Calculated properties

Si0.5Ge0.5(100)-(2×1):H with one H per dimer atom, surface Ge atom (bonded to H and 2 Ge, and to Ge of the adsorbate; level with the adsorbate-free surface's top heavy atom) beside reacted GeCl4 (split into Cl3Ge (on Ge) and Cl (on Si)), adsorbed at an areal density of 0.82/nm²; r2SCAN ΔSCF on r2SCAN+rVV10 geometries (remark: its lab check passed, but had no case like this; one random arrangement of the alloy; a 3p hole stands in for the 3d one; other products may be lower); Ge 3d5/2 core-level binding energy (CLBE, from the surface's pre-adsorption vacuum level, aligned to one measured peak) 34.06 eV; ΔBE(Ge 3d5/2) vs. the substrate peak 0.43 eV; initial-state component of the Ge 3d5/2 binding energy shift with respect to the substrate line 0.27 eV; final-state component of the Ge 3d5/2 CLS (referenced to the substrate line) 0.16 eV
pristine p(2×2)-reconstructed Ge(100) with buckled dimers, surface Ge atom (bonded to 3 Ge, and to N of the adsorbate; 0.6 Å below the adsorbate-free surface's top heavy atom; one of 3 alike) beside the adsorbed product of the step Hf(NEtMe)4 → Hf(NEtMe)3* + NEtMe*, adsorbed at an areal density of 0.78/nm²; r2SCAN ΔSCF on r2SCAN+rVV10 geometries (remark: its lab check passed, but had no case like this; a 3p hole stands in for the 3d one; the product may have lower forms); Ge 3d5/2 core-level binding energy (CLBE, from the surface's pre-adsorption vacuum level, aligned to one measured peak) 34.09 eV; ΔBE(Ge 3d5/2) vs. the substrate peak 0.30 eV; initial-state component of the Ge 3d5/2 binding energy shift with respect to the substrate line 0.19 eV; final-state component of the Ge 3d5/2 CLS (referenced to the substrate line) 0.11 eV